With r2SCAN on r2SCAN+rVV10 geometries, we obtain for a C atom (in CHF2; bonded to H and 2 F, and to C of the surface) of reacted CF2 (turned into CHF2 (with H from the slab, on C)) on trimethylsilylated α-cristobalite SiO₂(101) (2.4 OSiMe3/nm², 2.4 OH/nm²) (surface coverage 0.61 nm⁻²) (remark: one of several forms of this termination; other products may be lower) a Bader charge on C in the ground state of 1.08 e, a QTAIM charge of C in the presence of the core hole, including the hole's charge of 0.17 e and a Bader electrons gained by the adsorbate upon core-hole creation (overestimates the charge transfer) of 0.63.
Calculations on the reaction BuSH → SH* + C4H9* (BuSH = butanethiol) on H-terminated Co(0001) with one H atom in every fcc hollow (cell footprint 0.84 nm²) with r2SCAN+rVV10 (remark: not checked against measurements) yield a ΔE, separated reactants → adsorbed products of 0.99 eV.
Calculations on a C interstitial defect in hexagonal La₂O₃ with HSE06 (remark: a lower state may be missing; this method missed its lab check) yield a highest stable defect charge state of 4 e and a minimum stable charge state of -2 e.
Calculations on a C atom (bonded to 3 H and Si; one of 3 alike) of intact adsorbed SiMe3Cl on bare W(110) (coverage 0.88 per nm²) with PBEsol ΔSCF on r2SCAN+rVV10 geometries (remark: its lab check passed, but had no case like this; at best metastable, as a reacted form is lower) yield a C 1s binding energy (referenced to the Fermi level, calibrated to one measured line) of 284.35 eV.
With r2SCAN, we obtain for a Zn atom (bonded to 4 O; 2.51 Å from the defect) at interstitial H (charge +1; as a hydroxyl; nearest metals Zn at 2.5 Å, Zn at 2.5 Å, In at 2.7 Å, Ga at 2.9 Å and Zn at 3.0 Å) in amorphous indium gallium zinc oxide with an atomic ratio of In:Ga:Zn = 1:3:6 (remark: not checked against measurements; a learned potential made the glass; the structure isn't a minimum in HSE06; without the cell's charged background, about 0.2 eV higher per unit of positive charge; with the core hole its sign may differ) an initial-state Zn 1s core-level binding energy shift relative to the Zn average in the defect-free film of 0.05 eV and a Zn 1s binding energy shift in the initial-state approximation, relative to the same atom without the defect of 0.32 eV.
With ωB97M-V without VV10//ωB97X-D3(BJ), we obtain for gaseous ReF2 (name: rhenium difluoride) a permanent dipole moment (PDM) of 0.00 D.
With r2SCAN+rVV10, we obtain for one Kr atom in amorphous SiCN:H with a hydrogen content of 21 at.% (simulation cell Si₄₆N₃₂C₂₆H₂₈) (at the bottleneck window of one cell, a ring made up of 6 Si, 3 C and 3 N, centered 0.7 Å from the nearest atom of the guest-free glass, shortest contact r(Kr···H) = 2.34 Å) (remark: not checked against measurements; the glass is a bond-switching model; bonds of the glass change) an energy barrier for permeation from the gas phase to the highest saddle point on the most favourable path through the glass of 5.23 eV and a ZPE correction to the activation energy of permeation of 0.03 eV.
With ωB97M-V//ωB97X-D3(BJ), we obtain for the gas-phase dissociative electron attachment e⁻ + AlCl2(OPh) → AlCl(OPh) + Cl⁻ (remark: not checked against measurements) an Eth (thermochemical, 0 K) of 1.51 eV.
Calculations on SiH4 adsorbed on a free monolayer of MoS2, with one top S in 16 missing (coverage 0.72 per nm², intact) with RPA@PBEsol//r2SCAN+rVV10 (remark: not checked against measurements) yield an adsorbate binding energy Eb (more negative = stronger binding) of -0.14 eV.
Calculations on an O atom (bonded to 3 In and 1 Zn; 2.71 Å from the defect) at an O vacancy (charge 0; the missing O was bonded to 4 In; nearest metals In at 1.7 Å, In at 1.8 Å, In at 2.5 Å, Zn at 2.9 Å and In at 2.9 Å) in amorphous In-Zn-O with In:Zn = 1:2 with r2SCAN (remark: not checked against measurements; a learned potential made the glass; includes a lasting rearrangement of the glass; with the core hole its sign may differ) yield an initial-state O 1s core-level binding energy shift relative to the O average in the defect-free film of 0.05 eV and an O 1s binding energy shift in the initial-state approximation, relative to the same atom without the defect of -0.14 eV.
With r2SCAN, we obtain for substitutional In in cubic diamond (C) (ground-state structure at each charge state q) an algebraically smallest eigenvalue of Pij, the elastic dipole tensor, in the 0 charge state (positive if the crystal expands) of 38.9 eV, an intermediate eigenvalue of the elastic dipole tensor in charge state 0 (positive for lattice expansion) of 50.0 eV and a P1 in the 0 charge state (elastic dipole principal values ordered P1 ≥ P2 ≥ P3, positive for dilatation of the crystal) of 50.0 eV.
With B2GP-PLYP-D3(BJ)//ωB97X-D3(BJ), we obtain for the gas-phase dissociative ionization e⁻ + nPr → CH3CH2CH⁺ (rearranged) + H + 2 e⁻ (parent molecule: propyl radical) (remark: not checked against measurements) an Eth (thermochemical, 0 K) of 10.87 eV.
With ωB97M-V//ωB97X-D3(BJ), we obtain for the gas-phase dissociation Zr(SiMe3)Cl3⁺ → Zr(SiMe3)Cl2 + Cl⁺ (remark: not checked against measurements) an energy of dissociation at 0 K of 10.34 eV.
With PBE0-D3(BJ)/SMD//B3LYP-D4, we obtain for acid hydrolysis of the P–O bond in PO(OH)₂-OPO(OH)₂ (a cluster model of phosphosilicate glass) by H₃O⁺ in aqueous solution (1 M etchant, 3 more waters treated explicitly, associative channel) (remark: this method missed its lab check; probably too high, as the hydronium must stay beside the bond) a Gibbs free energy of the reactant complex relative to the separated reactants at 25 °C of -18.3 kJ/mol, a G(adduct intermediate) − G(separated reactants) at 25 °C of 71.5 kJ/mol, a Gibbs free energy of TS2 (P–O bond cleavage with 3 H transfers) relative to the separated reactants at 25 °C of 68.6 kJ/mol and a ΔG(separated reactants → product complex) at 25 °C of -32.6 kJ/mol.
With RPBE on r2SCAN geometries, we obtain for one impact of a neutral 50 eV Ar atom on clean Cu(111) (incident perpendicular to a 0 K slab, targeted 0.1 Å from the uppermost Cu atom, undeflected path passing 0.10 Å from a top Cu atom and 1.36 Å from one 2.1 Å below the top) (remark: not checked against measurements; a longer run might end differently; one trajectory, not a mean; too near zero to tell its sign) an E_final − E_initial (relaxed slab + outgoing species at rest vs. untouched slab + free projectile) of -0.15 eV.
With LAK on r2SCAN geometries, we obtain for a Ga atom (bonded to 5 O; to 4 O without the defect; 2.95 Å from the defect) at interstitial H (charge -1; as a hydroxyl; nearest metals Ga at 2.4 Å, In at 2.6 Å, In at 2.7 Å, Ga at 2.7 Å and Ga at 2.9 Å) in low-density a-InGaZnO₄ (ρ = 5.53 g/cm³) (remark: such values missed their lab check; a learned potential made the glass; metals trap two of the electrons, and in HSE06 such forms are almost never as stable as charge +1) a gallium-71 quadrupolar coupling C_Q of -19.6 MHz.
Calculations on a surface Al atom (bonded to 6 Ru and 3 Al, and to F of the adsorbate; level with the adsorbate-free surface's top heavy atom; one of 3 alike) beside reacted SF4 (split into FS (on Ru), F (on Al) and 2 × F (on Al and Ru)) on bare RuAl(110) (coverage 1.00 per nm²) with r2SCAN ΔSCF on r2SCAN+rVV10 geometries (remark: its lab check passed, but had no case like this; other products may be lower) yield a ΔEB(Al 2p3/2) relative to the substrate line of 0.99 eV, an Al 2p3/2 BE shift from the substrate line (initial-state part only) of 0.86 eV and a screening component of the substrate-referenced aluminum 2p3/2 binding-energy shift of 0.13 eV.
With HSE06, we obtain for substitutional F at the O site in a-InGaZnO with In:Ga:Zn = 10:1:1 (at the oxygen site whose three bonds to indium measured 2.09, 2.15 and 2.18 Å before defect formation) (remark: a learned potential made the glass; not checked against measurements; one site in one model) a V_O filling energy per ½F₂ (charge 0 vacant, +1 occupied, εF at the CBM, negative if energy is released) of -4.77 eV and a V_O filling energy per ½F₂ (charge +2 vacant, +1 occupied, εF at the CBM, negative if energy is released) of -4.38 eV.
Calculations on a free-standing 0.68 nm thick (110) film of Ir in Fm-3m (5 atomic layers, with 9.5 Cl atoms/nm² adsorbed in an ordered layer on the top face, 300 K, current along [001]) with r2SCAN (remark: not checked against measurements; magnetic here, unlike the bulk, perhaps spuriously; functionals differ widely on its moments; the adsorbed atoms are so close that they probably repel and overlap) yield a ballistic-limit G/W of 8.87 G₀/nm, a Sharvin conductance per unit cross section GSh/A of 1.01 ×10¹⁵ S/m², a ballistic conductance per unit area normalised by its bulk value of 0.499, a σ/σ_bulk (same constant τ) of 0.247, a majority-spin fraction of the ballistic conductance of 53 % and a ballistic conductance relative to the clean film along the same crystal direction of 0.777.
Calculations on the aqueous-phase hydrolysis of the Ti-O linkage by H₃O⁺ in the Ti(OH)₂F-OTi(OH)₃ cluster representing TiO₂ (3 additional explicit water molecules, 1 M etchant, hydrolysis) with ωB97M-V/SMD//B3LYP-D4 (remark: this method missed its lab check; includes the metal's uptake of water; the metal may hold too few waters; forms with a further bridge, which can be much lower, were left out) yield a Gibbs free energy of the reactant complex relative to the separated reactants at 25 °C of 0.1 kJ/mol, a ΔGTS relative to the free reactants for Ti–O bond scission at 25 °C of 32.9 kJ/mol and a ΔG(separated reactants → product complex) at 25 °C of 27.0 kJ/mol.
Calculations on the gas-phase reaction Zr(N(CH3)2)4 → ZrH(N(CH3)2)3 + CH3NCH2 with ωB97M-V//PBE0-D3(BJ) (remark: not checked against measurements) yield a molar reaction enthalpy at 298 K of 184.4 kJ/mol.
Calculations on CH₂N(ads) → CH₂(ads) + N(ads) on the Ru(0001) surface with harmonic transition-state theory on r2SCAN+rVV10//rev-vdW-DF2 (remark: the same calculation in rev-vdW-DF2 missed its lab check on barriers) yield a log10 of the forward rate constant in s⁻¹ at 200 °C of -1.3, a log10 of the forward rate constant in s⁻¹ at 300 °C of 1.3, a log10 of the forward rate constant in s⁻¹ at 400 °C of 3.2 and a log10 of the backward rate constant in site⁻¹ s⁻¹ at 300 °C and unit coverages of -4.4.
Calculations on gaseous As(SiH3) (name: (silyl)arsenic) with ωB97M-V//ωB97X-D3(BJ) yield a contribution of arsenic 4p atomic orbitals to the molecular orbital that loses an electron on vertical ionization of 92 %, a contribution of hydrogen 1s atomic orbitals to the molecular orbital that loses an electron on vertical ionization of 6 % and an RMS radius of the orbital vacated by vertical ionization of 1.6 angstrom.
Calculations on SiO₂ etching by aqueous OH⁻ plus N(CH₃)₄⁺ (cluster Si(OH)₃-OSi(OH)₃, Si-O bond broken) (associative mechanism, 3 additional explicit waters, preformed etchant complex at 1 mol/L) with ωB97M-V/C-PCM//B3LYP-D4 (remark: this method missed its lab check) yield a largest free energy barrier at 25 °C measured from the reactants or any preceding minimum of 56.3 kJ/mol and a per-bond log10 TST rate (rate in s⁻¹) for 1 M preassociated etchant at T = 25 °C of 2.9.